Computed values

According to r²SCAN, an O atom (bonded to 3 Ga; 3.45 Å from the defect) (the higher in shift of 2 such) at an O vacancy holding one H (charge -1; as H on metal; the missing O was bonded to 4 Ga; nearest metals Ga at 1.2 Å, Ga at 1.5 Å, Ga at 3.2 Å, Ga at 3.4 Å and Ga at 3.4 Å) in Ga$_{2}$O$_{3}$ in the amorphous phase (remark: not checked against measurements; a learned potential made the glass; metals trap two of the electrons, and in HSE06 such forms are almost never as stable as charge +1; without the cell's charged background, about 0.2 eV higher per unit of positive charge; with the core hole its sign may differ) has an initial-state O 1s core-level shift (CLS) from the mean O binding energy in the defect-free film of -0.12 eV and a defect-induced initial-state shift in the O 1s binding energy of the same atom of -0.39 eV.

At the r²SCAN level, an O atom (bonded to 2 In and 1 Ga; 3.82 Å from the defect) at an O vacancy holding one H (charge -1; as H on metal; the missing O was bonded to 1 In and 2 Ga; nearest metals Ga at 1.9 Å, In at 2.5 Å, Ga at 2.7 Å, In at 3.0 Å and In at 3.6 Å) in amorphous In-Ga-Zn oxide (In:Ga:Zn = 1:2:1) (remark: not checked against measurements; a learned potential made the glass; metals trap two of the electrons, and in HSE06 such forms are almost never as stable as charge +1; includes a lasting rearrangement of the glass; without the cell's charged background, about 0.2 eV higher per unit of positive charge; with the core hole its sign may differ) shows an initial-state O 1s core-level shift (CLS) from the mean O binding energy in the defect-free film of -0.35 eV and a defect-induced initial-state shift in the O 1s binding energy of the same atom of 0.03 eV.

At the r²SCAN level, an O atom (bonded to 1 In, 1 Ga and 1 Zn; to 1 In, 1 Ga and 2 Zn without the defect; 3.60 Å from the defect) at an O vacancy holding one H (charge +1; as H on metal; the missing O was bonded to 1 Ga and 2 Zn; nearest metals Zn at 1.9 Å, Zn at 2.1 Å, Ga at 2.1 Å, Zn at 2.8 Å and In at 3.3 Å) in InGaZnO$_{4}$ in the amorphous phase (remark: not checked against measurements; a learned potential made the glass; includes a lasting rearrangement of the glass; without the cell's charged background, about 0.2 eV higher per unit of positive charge; with the core hole its sign may differ) shows an initial-state O 1s core-level shift (CLS) from the mean O binding energy in the defect-free film of -0.04 eV and a defect-induced initial-state shift in the O 1s binding energy of the same atom of -0.93 eV.

At the r²SCAN level, an O atom (bonded to 3 In and 1 Zn; 3.23 Å from the defect) at interstitial H (charge -1; as a hydroxyl; nearest metals In at 2.6 Å, In at 2.7 Å, In at 3.0 Å, In at 3.0 Å and In at 3.1 Å) in amorphous In-Ga-Zn-O (In:Ga:Zn = 3:1:2) (remark: not checked against measurements; a learned potential made the glass; the structure isn't a minimum in HSE06; it may ionize in a larger cell; metals trap two of the electrons, and in HSE06 such forms are almost never as stable as charge +1; includes a lasting rearrangement of the glass; without the cell's charged background, about 0.2 eV higher per unit of positive charge; with the core hole its sign may differ) shows an initial-state O 1s core-level shift (CLS) from the mean O binding energy in the defect-free film of -0.05 eV and a defect-induced initial-state shift in the O 1s binding energy of the same atom of -0.29 eV.

According to r²SCAN, an O atom (bonded to 3 In and 1 Ga; to 2 In and 1 Ga without the defect; 2.74 Å from the defect) at an O vacancy holding one H (charge -1; as H on metal; the missing O was bonded to 2 In and 1 Ga; nearest metals In at 1.4 Å, In at 1.9 Å, Ga at 2.2 Å, In at 3.4 Å and In at 3.4 Å) in a-In-Ga-O (cation ratio In:Ga = 2:1) (remark: not checked against measurements; a learned potential made the glass; metals trap two of the electrons, and in HSE06 such forms are almost never as stable as charge +1; without the cell's charged background, about 0.2 eV higher per unit of positive charge; with the core hole its sign may differ) has an initial-state O 1s core-level shift (CLS) from the mean O binding energy in the defect-free film of -0.76 eV and a defect-induced initial-state shift in the O 1s binding energy of the same atom of -0.62 eV.

According to r²SCAN, an O atom (bonded to 1 In, 1 Ga and 2 Zn; 3.93 Å from the defect) at interstitial H (charge +1; as a hydroxyl; nearest metals Zn at 2.3 Å, Zn at 2.6 Å, In at 2.6 Å, In at 2.6 Å and Ga at 2.8 Å) in amorphous In-Ga-Zn-O (In:Ga:Zn = 5:1:3) (remark: not checked against measurements; a learned potential made the glass; without the cell's charged background, about 0.2 eV higher per unit of positive charge; with the core hole its sign may differ) has an initial-state O 1s core-level shift (CLS) from the mean O binding energy in the defect-free film of -0.17 eV and a defect-induced initial-state shift in the O 1s binding energy of the same atom of 0.06 eV.

According to PBEsol on HSE06 geometries, the model's only O atom bonded to one Ga, one Hf, one In and one Zn in the amorphous InGa3Zn2O8 in a stack of amorphous InGa$_{3}$Zn$_{2}$O$_{8}$ with an amorphous HfO$_{2}$ overlayer (remark: atoms' shifts narrowly missed their lab check; one small model of the interface) has an O 1s initial-state CLS with respect to the average line position in the a-InGa$_{3}$Zn$_{2}$O$_{8}$ interior of -0.49 eV.

According to r²SCAN, an O atom (bonded to 4 In; 2.54 Å from the defect) at an O vacancy holding two H (charge 0; as two H on metals; the missing O was bonded to 3 In; nearest metals In at 1.9 Å, In at 2.1 Å, In at 2.1 Å, In at 3.7 Å and In at 3.7 Å) in a-In-Ga-O (cation ratio In:Ga = 3:1) (remark: not checked against measurements; a learned potential made the glass; with the core hole its sign may differ) has an initial-state O 1s core-level shift (CLS) from the mean O binding energy in the defect-free film of 0.09 eV and a defect-induced initial-state shift in the O 1s binding energy of the same atom of 0.18 eV.

According to r²SCAN, an O atom (bonded to 4 In; 3.87 Å from the defect) at an O vacancy (charge 0; the missing O was bonded to 2 In, 1 Ga and 1 Zn; nearest metals In at 1.4 Å, Ga at 1.7 Å, Zn at 2.5 Å, In at 2.5 Å and In at 3.7 Å) in amorphous In-Ga-Zn oxide (In:Ga:Zn = 3:1:1) (remark: not checked against measurements; a learned potential made the glass; with the core hole its sign may differ) has an initial-state O 1s core-level shift (CLS) from the mean O binding energy in the defect-free film of 0.18 eV and a defect-induced initial-state shift in the O 1s binding energy of the same atom of 0.34 eV.

At the r²SCAN level, an O atom (neighbours In at 2.08 Å (which has 6 O), In at 2.13 Å (5 O), In at 2.14 Å (6 O), In at 2.55 Å (6 O); 2.46 Å from the defect) at interstitial H (charge -1; as H on metal; nearest metals In at 1.9 Å, In at 2.0 Å, Ga at 2.8 Å, Ga at 3.0 Å and In at 3.3 Å) in amorphous In-Ga-Zn oxide (In:Ga:Zn = 2:2:1) (remark: not checked against measurements; a learned potential made the glass; usually not the lowest form at this charge; without the cell's charged background, about 0.2 eV higher per unit of positive charge; with the core hole its sign may differ) shows an initial-state O 1s core-level shift (CLS) from the mean O binding energy in the defect-free film of -0.64 eV and a defect-induced initial-state shift in the O 1s binding energy of the same atom of -0.40 eV.

At the r²SCAN level, an O atom (bonded to 2 In and 2 Zn; 2.88 Å from the defect) at interstitial H (charge +1; as a hydroxyl; nearest metals Zn at 2.4 Å, Zn at 2.6 Å, Zn at 2.9 Å, In at 2.9 Å and In at 3.4 Å) in amorphous In-Ga-Zn-O (In:Ga:Zn = 1:1:2) (remark: not checked against measurements; a learned potential made the glass; without the cell's charged background, about 0.2 eV higher per unit of positive charge; with the core hole its sign may differ) shows an initial-state O 1s core-level shift (CLS) from the mean O binding energy in the defect-free film of 0.81 eV and a defect-induced initial-state shift in the O 1s binding energy of the same atom of 0.31 eV.

According to r²SCAN, an O atom (bonded to 3 Ga; 1.92 Å from the defect) at an O vacancy (charge +2; the missing O was bonded to 3 Ga; nearest metals Ga at 1.7 Å, Ga at 2.1 Å, Ga at 2.2 Å, Ga at 2.4 Å and Ga at 3.2 Å) in a-In-Ga-O (cation ratio In:Ga = 1:5) (remark: not checked against measurements; a learned potential made the glass; without the cell's charged background, about 0.2 eV higher per unit of positive charge; with the core hole its sign may differ) has an initial-state O 1s core-level shift (CLS) from the mean O binding energy in the defect-free film of -0.22 eV and a defect-induced initial-state shift in the O 1s binding energy of the same atom of -0.30 eV.

According to r²SCAN, an O atom (bonded to 4 In; 3.23 Å from the defect) at an O vacancy (charge +2; the missing O was bonded to 2 In, 1 Ga and 1 Zn; nearest metals Zn at 1.8 Å, Ga at 2.5 Å, In at 2.6 Å, In at 2.7 Å and Zn at 3.5 Å) in amorphous In-Ga-Zn-O (In:Ga:Zn = 4:2:3) (remark: not checked against measurements; a learned potential made the glass; the structure isn't a minimum in HSE06; without the cell's charged background, about 0.2 eV higher per unit of positive charge; with the core hole its sign may differ) has an initial-state O 1s core-level shift (CLS) from the mean O binding energy in the defect-free film of 0.10 eV and a defect-induced initial-state shift in the O 1s binding energy of the same atom of -0.26 eV.

According to r²SCAN, an O atom (bonded to 3 In and 1 Zn; 3.77 Å from the defect) at interstitial H (charge -1; as H on metal; nearest metals Zn at 1.7 Å, Zn at 1.8 Å, Zn at 2.7 Å, Zn at 3.1 Å and Zn at 3.2 Å) in amorphous In-Ga-Zn-O (In:Ga:Zn = 5:1:6) (remark: not checked against measurements; a learned potential made the glass; usually not the lowest form at this charge; without the cell's charged background, about 0.2 eV higher per unit of positive charge; with the core hole its sign may differ) has an initial-state O 1s core-level shift (CLS) from the mean O binding energy in the defect-free film of 0.31 eV and a defect-induced initial-state shift in the O 1s binding energy of the same atom of -0.06 eV.

According to r²SCAN, an O atom (bonded to 2 In and 2 Zn; 3.42 Å from the defect) at interstitial H (charge -1; as a hydroxyl; nearest metals In at 2.6 Å, Zn at 2.7 Å, In at 2.8 Å, Zn at 2.8 Å and Zn at 2.9 Å) in a-In-Zn-O (cation ratio In:Zn = 1:2) (remark: not checked against measurements; a learned potential made the glass; metals trap two of the electrons, and in HSE06 such forms are almost never as stable as charge +1; includes a lasting rearrangement of the glass; without the cell's charged background, about 0.2 eV higher per unit of positive charge; with the core hole its sign may differ) has an initial-state O 1s core-level shift (CLS) from the mean O binding energy in the defect-free film of 0.23 eV and a defect-induced initial-state shift in the O 1s binding energy of the same atom of 0.00 eV.

According to r²SCAN, an O atom (bonded to 1 In and 2 Ga; 2.69 Å from the defect) at interstitial H (charge -1; as a hydroxyl; nearest metals Zn at 2.5 Å, In at 2.7 Å, Ga at 2.8 Å, In at 2.8 Å and In at 3.0 Å) in amorphous In-Ga-Zn oxide (In:Ga:Zn = 1:3:2) (remark: not checked against measurements; a learned potential made the glass; metals trap two of the electrons, and in HSE06 such forms are almost never as stable as charge +1; includes a lasting rearrangement of the glass; without the cell's charged background, about 0.2 eV higher per unit of positive charge; with the core hole its sign may differ) has an initial-state O 1s core-level shift (CLS) from the mean O binding energy in the defect-free film of 0.12 eV and a defect-induced initial-state shift in the O 1s binding energy of the same atom of -0.37 eV.